Simulation summary

At the DFT (PBEsol) level, rhombohedral Sc₆InN₇ in #166 (+3% equibiaxial strain in (0001)) (remark: doubtful) shows an energy relative to the unstrained cell of 28.28 meV/atom.

At the DFT (PBE) level, rhombohedral InAl₄P₅ in #160 (-1% [0001] uniaxial strain) shows a static dielectric constant of 11.0.

According to DFT (PBE), Hf2HF in P-4m2 (at 6 GPa) has a lattice constant a of 3.206 Å, a lattice constant c of 5.230 Å, a density of 11.65 g/cm³ and a mean distance to the nearest neighbour of 2.013 Å.

At the r2SCAN meta-GGA level, trigonal Na₂Mn₂Sb₂O₇ in #164 shows a largest spin moment on one atom of 3.750 μB.

According to CHGNet 0.3.0 (machine-learned potential), Nowotny–Juza LiZnAs (remark: without LO-TO splitting) has a highest zone-center phonon of 263 cm-1.

At the PET-OMat-S (machine-learned potential) level, orthorhombic NiCuZn₂ in #47 shows a shear modulus (Hill average) of 41.10 GPa, a Young's modulus (Hill average) of 111.5 GPa, a Poisson's ratio (Hill average) of 0.356, a longitudinal speed of sound in a polycrystal of 4.670 km/s, a transverse speed of sound in a polycrystal of 2.209 km/s and an elastic Debye temperature of 319.1 K.

According to DFT-LDA, rhombohedral Cu₂TaNbO₆ in #155 has a volume of 10.7 Å³/atom.

At the DFT (PBEsol) level, monoclinic PdAu₄ in #12 (-3% equibiaxial strain in (010)) shows a lattice constant a of 9.148 Å, a lattice constant b of 3.065 Å, a lattice constant c of 6.745 Å, a density of 18.19 g/cm³, a mean distance to the nearest neighbour of 2.759 Å and a shortest distance from Pd to its first shell of neighbours of 2.773 Å.

According to r2SCAN meta-GGA, trigonal YLuAl₂O₆ in #164 (+2% (10-10) biaxial strain, out-of-plane dimension fixed) has a mean distance to the nearest neighbour of 1.950 Å, a shortest distance from Lu to its first shell of neighbours of 2.245 Å and a longest distance from Lu to its first shell of neighbours of 2.258 Å.

According to DFT (PBE), a free-standing 2D crystal of Bi₄S₃Te₃ (uniaxially strained in-plane by +3%, normal to a shortest lattice vector, remaining dimensions unchanged) has a hole mass (harmonic mean over directions) of 0.592 m_e.

At the revPBE level, tetragonal In₄AsSb₃ in #115 (remark: doubtful: it includes the strain energy of another functional's geometry) shows a formation energy of -0.17 eV/atom.

According to rev-vdW-DF2, α-GeSe (uniaxially strained by +1.5% along [001], zero transverse strain) has an electron effective mass of 0.25 m_e.